| Formula | System | Theory | Remark | Nuclear quadrupole coupling constant C_Q of ¹⁷O [MHz] |
|---|---|---|---|---|
| a-InGaZnO4 (cooling rate 3 K/ps) | O atom (bonded to 2 Ga and 1 Zn; to 3 Ga and 1 Zn without the defect; 3.09 Å from the defect) at an O vacancy holding two H (charge +2; as one H on metal and a hydroxyl; the missing O was bonded to 2 In and 1 Ga; nearest metals Ga at 1.9 Å, In at 2.0 Å, In at 2.3 Å, Ga at 3.3 Å and Zn at 3.6 Å) | LAK on r²SCAN geometries | such values missed their lab check; a learned potential made the glass | 3.56 |